First-principles data

Compound & Symmetry & System & experiment & Method & E$_{vac}$ − E$_F$ [eV] \\
\hline
(111)-oriented Ni$_2$Si surface & Fm$\bar{3}$m & 15.2 Å thick & Ni2Si (Pnma): work function 4.9 eV & DFT-PBEsol & 4.6 \\
(100)-oriented FrAgF$_5$ surface & C2/m & 8.9 Å thick & - & DFT-PBEsol & 8.5 \\
Mg4Au3As & R-3m & (10-10) surface, 4.0 Å film & - & MS-B86bl & 3.9 \\
(100)-oriented ZnAl surface & P4/nmm & 12.7 Å thick & - & DFT-PBEsol & 4.1 \\